DFT results

According to PBE, intermetallic Sc2OsCo2Ga10 (P4/mbm) has an a of 8.614 Å and a lattice parameter c of 6.337 Å.

According to PBE, NbWV2O8 (niobium tungsten vanadium oxide) (P2/m) (-1.5% axial strain in the [100] direction) has an a of 4.677 Å, a b lattice parameter of 2.942 Å, a lattice parameter c of 9.577 Å, a crystallographic density Dx of 6.385 g/cc, an average distance from each atom to its closest neighbor of 1.969 Å and a shortest O–neighbor distance in the first coordination shell of 1.930 Å.

According to PBE, CoNi2GeAl2 (P4mm) (-2.4% axial strain in the [110] direction) has an a of 2.873 Å, a lattice parameter c of 8.817 Å, a crystallographic density Dx of 6.913 g/cc, an average distance from each atom to its closest neighbor of 2.471 Å, a shortest Ni–neighbor distance in the first coordination shell of 2.479 Å and a d_max from Ni to its first coordination shell of 2.973 Å.

At the LDA level, Ni (nickel) (Fm-3m) (FM spin arrangement) shows an a of 3.423 Å, a crystallographic density Dx of 9.716 g/cc and an average distance from each atom to its closest neighbor of 2.421 Å. When Ni (cubic, Fm-3m) is measured, the density is 8.9 g/cm³ (293 K). When Ni (fcc, Fm-3m) is measured, a = 3.52 Å (298 K).

According to LDA, HfNbV2O8 (hafnium niobium vanadium oxide) (P2/m) ((001) in-plane biaxial strain of +1.5%) has an a of 4.680 Å, a b lattice parameter of 3.056 Å, a lattice parameter c of 9.043 Å, a crystallographic density Dx of 6.437 g/cc, an average distance from each atom to its closest neighbor of 1.947 Å and a shortest Hf–neighbor distance in the first coordination shell of 2.036 Å.

According to PBE, GeSi3O8 (P2/m) (-3.6% uniaxial strain along [100]) has an a of 4.147 Å, a b lattice parameter of 2.772 Å, a lattice parameter c of 8.758 Å, a crystallographic density Dx of 4.699 g/cc, an average distance from each atom to its closest neighbor of 1.808 Å and a shortest Ge–neighbor distance in the first coordination shell of 1.862 Å.

According to rev-vdW-DF2, AlBN2 (P3m1) has an a of 2.793 Å, a lattice parameter c of 9.415 Å, a crystallographic density Dx of 3.437 g/cc and an average distance from each atom to its closest neighbor of 1.709 Å.

According to PBE+D3(BJ), CdSn5O6 (cadmium tin oxide) (Cm) (-0.75% axial strain in the [100] direction) has an a of 10.23 Å, a b lattice parameter of 5.463 Å, a lattice parameter c of 7.665 Å, a crystallographic density Dx of 6.429 g/cc, an average distance from each atom to its closest neighbor of 2.201 Å and a shortest O–neighbor distance in the first coordination shell of 2.150 Å.

At the PBE level, cristobalite-like boron phosphate shows an a of 4.440 Å, a lattice parameter c of 6.711 Å, a crystallographic density Dx of 2.656 g/cc, an average distance from each atom to its closest neighbor of 1.485 Å, a shortest O–neighbor distance in the first coordination shell of 1.473 Å and a d_max from O to its first coordination shell of 1.543 Å. Experiment gives it a = 4.332, c = 6.64 Å (high-cristobalite type, X-ray diffraction) and a density of 2.802 g/cm³ (high-cristobalite type, X-ray density).

According to PBE, Cu2H2OS (Pm) has an a of 4.294 Å, a b lattice parameter of 3.761 Å, a crystallographic density Dx of 4.131 g/cc, an average distance from each atom to its closest neighbor of 1.487 Å, a cell angle beta (conventional cell) of 90.05 degrees and a shortest Cu–neighbor distance in the first coordination shell of 2.004 Å.

According to PBEsol, ZrN (zirconium nitride) (P6_3/mmc) ((0001) in-plane biaxial strain of +3%) has an a of 3.260 Å, a lattice parameter c of 5.375 Å, a crystallographic density Dx of 7.065 g/cc, an average distance from each atom to its closest neighbor of 2.313 Å, a shortest Zr–neighbor distance in the first coordination shell of 2.313 Å and a d_max from Zr to its first coordination shell of 2.313 Å. In the lab, unstrained ZrN (fcc, Fm-3m) shows a density of 7.32 g/cm³.

According to PBEsol, intermetallic RhCo3 (P-6m2) has an a of 2.550 Å, a lattice parameter c of 8.029 Å, a crystallographic density Dx of 10.27 g/cc, an average distance from each atom to its closest neighbor of 2.455 Å, a shortest Rh–neighbor distance in the first coordination shell of 2.550 Å and a d_max from Rh to its first coordination shell of 2.557 Å.